DFT results

HSE gives Y10Th5H4O20F6 in C2/m a net spin moment of 0.00 μB/atom.

r²SCAN gives the (101) surface of Ni2PtGa3 in No. 19 (spin polarisation off) an E_vac − E_F of 4.68 eV.

HSE predicts that CsYH4 in No. 127 has a computed smallest valence-to-conduction band separation at the same k-point of 2.58 eV and a bandgap calculated with spin–orbit coupling (SOC) of 2.58 eV.

r²SCAN predicts that the (112) surface of NiPt6Al in P4/mmm has an E_vac − E_F of 5.37 eV.